Computed values

Zn$_{2}$HfO$_{4}$ (space group Fd$\bar{3}$m, no. 227) was studied in RS-DDH, where its theoretical smallest direct gap equals 4.994 eV.

Within BLYP, SnGe$_{4}$Se$_{2}$Te$_{3}$ (space group Cm, no. 8) is found to have a theoretical smallest direct gap of 0.272 eV.